Simulation summary

- bilayer of H-MoSeTe (Se-Mo-Te from the bottom) with its upper layer shifted 1/6 of the cell's long diagonal from AbA AcA stacking, sites lettered from the bottom, anions in capitals, AbA BaB is at 1/3: r²SCAN+rVV10 (remark: not checked against measurements) energy relative to AbA BaB stacking 52.78 meV per unit cell, interlayer spacing between the facing atomic planes 3.746 Å, electrostatic potential step (vacuum above minus below) 1448.4 mV